| Crystal | Symmetry | System | Method | Remark | Lowest resonance frequency in phonon scattering from the phase shifts, including broad resonances [THz] |
|---|---|---|---|---|---|
| bixbyite In2O3 | Ia-3 | V on In's site, C2-symmetric In site, charge +2 | r²SCAN + T-matrix | not checked against measurements; the defect's scattering is probably a little low; a charged defect's resonance can depend on the cell's size | 4.0 |